Crystal  Symmetry  Case  Method  Remark  Result
dissociative electron attachment to gas-phase Sn(NH2) giving NH2⁻ and Sn  -  -  r2SCAN-D4//ωB97X-D3(BJ)  not checked against measurements; an atom's spin-orbit lowering may be too small  Eth (thermochemical, 0 K) 2.44 eV
bare Cu(111) surface  -  C atom (bonded to O and Ru, and to Cu of the surface; one of 2 alike) of intact adsorbed tricarbonyl(1,3-cyclohexadiene)ruthenium, θ = 1.14 nm⁻²  r2SCAN ΔSCF on r2SCAN+rVV10 geometries  its lab check passed, but had no case like this; at best metastable, as a reacted form is lower  C 1s core-electron binding energy (CEBE) from EF on a scale anchored to one measured line 285.97 eV
monoclinic ZrO2(-111), hydroxylated (4.5 bridging OH per nm²)  -  bis(ethylcyclopentadienyl)ruthenium adsorbed on a full inhibitor layer of 3-hexyne (bound by hexyne + H* → C6H11*; 3.0 per nm²), less one molecule per cell,, 1.33 nm² periodic slab model  HSE06-D3(BJ)//r2SCAN+rVV10  not checked against measurements; the reference layer relaxed to a lower form  adsorption energy of the intact molecule, negative when bound -0.81 eV
non-crystalline In–Ga–Zn oxide with [In]:[Ga]:[Zn] = 1:3:6  -  Zn atom (bonded to 5 O; 3.68 Å from the defect) at an O vacancy holding one H (charge -1; as H on metal; the missing O was bonded to 1 In, 1 Ga and 2 Zn; nearest metals Ga at 1.9 Å, Zn at 2.0 Å, Zn at 2.3 Å, In at 2.9 Å and Zn at 3.5 Å)  LAK on r2SCAN geometries  such values missed their lab check; a learned potential made the glass; it may ionize in a larger cell; metals trap two of the electrons, and in HSE06 such forms are almost never as stable as charge +1; the sign means little, as η is near 1  ⁶⁷Zn quadrupolar coupling constant C_Q 7.2 MHz
reaction Mo(N(CH3)2)2(NH)* + H* → Mo(N(CH3)2)(NH)* + HN(CH3)2* on Mo/N-terminated β-Mo2N(001)  -  -  r2SCAN+rVV10//rev-vdW-DF2  this method puts whole depositions too far uphill  reaction energy E_rxn, non-interacting separate adsorbates 0.21 eV
P21/c monoclinic Hf0.5Zr0.5O2 with 6.25% Al and 6.25% Sc cation-site substitution and 3.12% compensating O-site vacancies  -  unstressed, disorder represented by a single Hf14Zr14Al2Sc2O62 quasirandom cell  r2SCAN+rVV10  not checked against measurements  isotropic aggregate bulk modulus, (KV + KR)/2 173 GPa; isotropic aggregate shear modulus, (GV + GR)/2 92 GPa
ordered Mg0.125Zn0.875Se  F-43m, #216  La_Mg center, ordered phase of the alloy  DD-RSH-CAM + a hydrogenic model with r2SCAN's band mass  less sure for a partly filled d or f shell; this method missed its lab check  (+1/0) defect level above the top of the valence band 3.18 eV; (+1/0) defect level below the bottom of the conduction band 0.02 eV
BH3/Ge(100)-p(2×2), clean surface with buckled dimers  -  molecularly adsorbed at 0.78 per nm²  r2SCAN+rVV10  -  minimum B-Ge distance between adsorbate B and surface Ge 2.11 Å; minimum H-Ge distance between adsorbate H and surface Ge 1.71 Å; largest change in B–H bond distance upon adsorption 0.186 Å
gas-phase ion-pair formation e⁻ + GaMe2(NCO) → GaMe2⁺ + NCO⁻ + e⁻  -  -  CCSD(T)//ωB97X-D3(BJ)  not checked against measurements  Eth (thermochemical, 0 K) 7.16 eV
pair of neutral Pt and Au atoms in vacuum  -  lowest electronic state found, relative to the separated-atom limit  scalar-relativistic CCSD(T)  not checked against measurements  E_int at R = 0.45 Å 8067.7 eV; E_int at R = 1 Å 346.1 eV; E_int at R = 1.1 Å 218.5 eV
the gas-phase dissociation FeCpH(CO)2 → FeH(CO)2 + Cp  -  -  ωB97M-V//ωB97X-D3(BJ)  not checked against measurements; the double hybrid and the other functionals disagree; a ground state's spin is unsure  BDE(0 K) 3.95 eV
InGaZnO4  P2/m  Sn on Ga's site next to interstitial H, with its cations ordered, net spin 1 μB at charge +1 and 0 μB at charge 0, in a metastable form at charge 0  HSE  one charge is never the lowest (negative U); the pair isn't bound at some charges; one vibration describes it poorly; such values missed their lab check  Huang–Rhys factor on the q = +1 potential energy surface, starting from the q = 0 structure 49; ħΩ (charge +1, +1/0 configuration coordinate) 27 meV; ħΩ (charge 0, +1/0 configuration coordinate) 27 meV; photoluminescence linewidth at 0 K for recombination of a valence-band hole with the defect in charge state 0 0.42 eV
wurtzite-structure Al0.75Sc0.25N with 12.5% of its cation sites occupied by In  -  zero stress, one Al30Sc12In6N48 SQS supercell, coherent switching path through the planar layered-hexagonal structure  r2SCAN+rVV10  not checked against measurements  barrier height for polarization switching 156.8 meV per formula unit; energy difference between the reversed and initial states at fixed dopant positions 7.6 meV per formula unit; ferroelectric polarization Ps along c, half of the total reversal 2P_s 116.2 μC/cm²
methylated amorphous SiO2 with 2.8 Si-CH3/nm² and 1.4 OH/nm² (model of SiOCH)  -  reaction O-H* + TaCl5 → O-TaCl4* + HCl, in-plane cell area 1.45 nm², pressure of the gas 10 Pa  transition-state theory on rev-vdW-DF2//r2SCAN+rVV10  this method missed its lab check on sticking probabilities; one patch of a glass that a learned potential made; the slab may have a lower form  log10 of the net turnover frequency in s⁻¹ at 150 °C, neglecting competing reactions 2.5; log10 of the net turnover frequency in s⁻¹ at 250 °C, neglecting competing reactions 1.8; log10 of the net turnover frequency in s⁻¹ at 350 °C, neglecting competing reactions 1.4; log10 of the net turnover frequency in s⁻¹ at 450 °C, neglecting competing reactions 1.1
the gas-phase dissociative electron attachment e⁻ + V(OMe) → V + OCH3⁻  -  -  ωB97M-V//ωB97X-D3(BJ)  not checked against measurements; a ground state's spin is unsure  Eth (thermochemical, 0 K) 2.24 eV
gas-phase reaction Ga(NHMe)3 → GaH(NHMe)2 + HN=CH2  -  -  transition-state theory on PBE0-D3(BJ)  not checked against measurements  log10 of the HPL rate constant k∞ in s⁻¹ at 200 °C -9.3; log10 of the HPL rate constant k∞ in s⁻¹ at 300 °C -5.4; log10 of the HPL rate constant k∞ in s⁻¹ at 400 °C -2.7
structurally amorphous Cu80Al20  -  generated by melt quenching  GGA-PBEsol  one sample is partly crystalline; a learned potential made the glass  shortest d(Al–Al) 2.51 Å; shortest Al–Cu nearest-neighbor distance 2.32 Å; shortest d(Cu–Cu) 2.29 Å
the gas-phase reaction Mo(O)HF2 → MoOF + HF  -  -  ωB97M(2)//PBE0-D3(BJ)  not checked against measurements  reaction enthalpy ΔHr at T = 298 K 228.1 kJ mol⁻¹
T-phase (P42/nmc) HfO2 (100) film with 8 layers of metal ions and vacuum on both sides  -  indexed in a 3.6 × 3.6 × 5.2 Å basis, double-sided NH3 adsorption, 3 per side per 37 Å² cell  r2SCAN on r2SCAN+rVV10 geometries  not checked against measurements; rough, as the bare film leaves this phase  binding energy per adsorbed NH3 relative to the pristine film (negative for favorable binding) -0.801 eV
am-Ga2O3  -  Ga atom (neighbours O at 1.84, 1.89, 1.95, 1.97 and 2.20 Å; nearest metal Ga at 2.74 Å; 4.44 Å from the defect) at an O vacancy (charge +1; the missing O was bonded to 3 Ga; nearest metals Ga at 1.7 Å, Ga at 1.9 Å, Ga at 2.1 Å, Ga at 3.0 Å and Ga at 3.5 Å)  LAK on r2SCAN geometries  not checked against measurements; a learned potential made the glass; the isotropic part lacks core polarization; this form is never the stable one in HSE06  ⁶⁹Ga isotropic hyperfine coupling constant 69.4 MHz; principal value of A(⁶⁹Ga) with the smallest magnitude 65.7 MHz; intermediate-magnitude principal value of the ⁶⁹Ga hyperfine tensor 66.0 MHz; gallium-69 principal hyperfine parameter A of largest magnitude 76.6 MHz
the gas-phase dissociation SiCl2BrI → SiClBrI + Cl  -  -  CCSD(T)//ωB97X-D3(BJ)  not checked against measurements  BDE(0 K) 4.48 eV
gaseous Zr(OiPr)2  -  name: diisopropoxozirconium  PBE0-D3(BJ)//ωB97X-D3(BJ)  not checked against measurements; a ground state's spin is unsure  vertical ionization energy 5.67 eV; adiabatic ionization energy 5.46 eV; vertical electron affinity (VEA) 0.25 eV; adiabatic electron affinity EA_ad 0.56 eV
Nb-substituted In2O3 (Ia-3, 3.12% of In atoms replaced, dopant density 9.5×10²⁰ cm⁻³)  -  charge-neutral periodic doping, site bonded to 6 oxygen atoms, cell fixed to the undoped r2SCAN lattice, dopant site symmetry 2, no spin-orbit interaction  LAK on r2SCAN geometries  not checked against measurements; another form is close in energy, and other methods may prefer it  penetration of the Fermi level into the conduction band 1.486 eV
(2×1) Si0.5Ge0.5(100) with one hydrogen atom chemisorbed on each atom of the surface dimers  -  etch step (*Ge)2(*GeH)Si(OH) + H2O(g) + H2O(g) → (*Ge)2Si(OH)2 + *GeH2 + H2O(g) (H2O breaking the Si-Ge dimer bond, with a second H2O as the proton's relay), central Si with r(Si–O) = 1.66 Å and r(Si–Ge) = 2.39, 2.39, 2.46 Å before reaction, scissile bond 2.46 Å, A_cell = 1.22 nm²  HSE06-D3(BJ)//r2SCAN+rVV10 with a ωB97M-V cluster correction  r2SCAN+rVV10 missed its lab check on barriers; one random arrangement of the alloy  forward barrier from the adsorbed state 1.03 eV; ΔETS vs. isolated reactants 0.19 eV; backward activation energy Ea,b (adsorbed products as reference) 1.43 eV
gaseous ZrCp(NMe2)⁻  -  quartet, anion of: (cyclopentadienyl)(dimethylamido)zirconium  PBE0-D3(BJ)//ωB97X-D3(BJ)  a ground state's spin is unsure  relative electronic energy of the doublet state (quartet = 0) 0.07 eV
single Ru adatom on Ta(110) with In in a quarter of its top layer  -  -  transition-state theory on PBEsol with r2SCAN+rVV10's prefactor  not checked against measurements; the added element's arrangement is assumed  k_hop per path along the easiest direction (T = 25 °C) 1e-19 s⁻¹; k_hop per path along the easiest direction (T = 100 °C) 2.1e-13 s⁻¹; k_hop per path along the easiest direction (T = 250 °C) 3.4e-06 s⁻¹; k_hop per path along the easiest direction (T = 400 °C) 0.033 s⁻¹
non-crystalline In–Ga–Zn oxide with [In]:[Ga]:[Zn] = 5:1:3  -  O atom (bonded to 3 In and 1 Zn; 3.24 Å from the defect) at an O vacancy holding one H (charge +1; as H on metal; the missing O was bonded to 3 In and 1 Zn; nearest metals Zn at 1.6 Å, In at 2.1 Å, In at 2.6 Å, Zn at 3.0 Å and In at 3.0 Å)  r²SCAN  not checked against measurements; a learned potential made the glass; without the cell's charged background, about 0.2 eV higher per unit of positive charge; with the core hole its sign may differ  initial-state O 1s core-level shift (CLS) from the mean O binding energy in the defect-free film -0.20 eV; initial-state oxygen 1s core-electron binding energy minus that of the same atom without the defect -0.23 eV
non-crystalline In–Ga–Zn oxide with [In]:[Ga]:[Zn] = 2:2:1  -  O atom (bonded to 1 In and 2 Ga; to 2 In and 2 Ga without the defect; 3.44 Å from the defect) at interstitial H (charge -1; as a hydroxyl; nearest metals Ga at 2.3 Å, In at 2.7 Å, Ga at 2.9 Å, In at 2.9 Å and Ga at 2.9 Å)  r²SCAN  such values missed their lab check; a learned potential made the glass; metals trap two of the electrons, and in HSE06 such forms are almost never as stable as charge +1  ¹⁷O quadrupole coupling constant (C_Q) -3.65 MHz; quadrupolar asymmetry parameter ηQ 0.88
OH-containing amorphous SiO2 (OH/Si molar ratio 1/6, cell composition Si36O75H6)  -  one Ar atom, static geometry at the minimum-energy site of one simulation cell, centre 3.38 Å from the closest atom of the guest-free glass, closest contact Ar···O = 3.40 Å  r2SCAN+rVV10  the glass is a bond-switching model  Bader charge on Ar 0.00 e; largest single-atom displacement of the glass network 0.02 Å; strain energy stored in the glass 0.00 eV
the gas-phase reaction CH3OH → HCHO + H2  -  -  RPBE//PBE0-D3(BJ)  not checked against measurements  reaction enthalpy ΔrH at T = 298 K 72.8 kJ mol⁻¹
β-Si3N4(10-10) (4.5 NH2/nm², 4.5 NH/nm²)  -  Cl atom (no bond to the surface; accepting 3 H bonds from N) of reacted HCl (split into Cl (with no bond to the surface) and H (on N)), θ = 0.76 nm⁻²  PBEsol ΔSCF on r2SCAN+rVV10 geometries  not checked against measurements; other products may be lower  ΔBE(Cl 2p3/2) vs. Cl bonded to H in HCl(g) -5.89 eV
single Fe atom on freestanding pristine monolayer 1H-MoTe2  -  -  HSE06+rVV10 on r2SCAN+rVV10 geometries  not checked against measurements; a trap on the path costs more to leave; assumes that the spin changes freely  through-plane migration barrier across the sheet from the landing site 0.45 eV